DFT results

Task: estimate the DFT (r2SCAN) result for YAgTe2 (space group C2/m).
Answer: D_calc 6.493 g cm⁻³, average nearest-neighbor distance 3.055 Å, lattice constant a 7.545 Å, unit cell dimension b 4.357 Å, unit-cell edge length c 7.032 Å and β (conventional cell) 90.07 degrees
In the lab, YAgTe2 (trigonal, CuScS2 type, P3m1) shows a density of 6.6 g/cm³ (X-ray).

Q: What does WC give for MnPd7 (space group No. 225) (in the unit cell of MnFe7)?
A: The density of states within about 0.2 eV of the Fermi energy is 1.170 states/eV per atom, the spin polarization ratio near the Fermi energy is -0.36 % and the maximum site-projected spin moment is 3.875 μ_B.

Q: What does DFT-PBEsol give for Nb2WMo9 (space group Immm)?
A: The bulk modulus B_0 is 268 GPa.

Q: What does hybrid DFT (HSE06) give for Cd3ZnS3Se (space group No. 156)?
A: The calculated band-gap energy is 1.8 eV.

Q: What does r²SCAN+SOC give for GdYIr3Ga (space group No. 160) (at p = 8 GPa)?
A: The density of states within about 0.2 eV of the Fermi energy is 0.532 states/eV per atom, the maximum site-projected spin moment is 6.794 μ_B and the magnitude of the largest atomic orbital magnetic moment is 0.011 μ_B.

Task: estimate the DFT (r2SCAN) result for Ba2ZrPbO6 (space group No. 87) (remark: doubtful).
Answer: directionally averaged hole effective mass (harmonic mean) 2.494 m_e

Q: What does PET-OMat-S (machine-learned potential) give for Cd5S2Se2Te (space group No. 160)?
A: The average volume per atom is 24 A^3/atom.

Task: estimate the MEAM (force field) result for Pt7Ni2 (space group P-31m) (+1.6% biaxial strain in the (11-20) plane).
Answer: average volume per atom 14 A^3/atom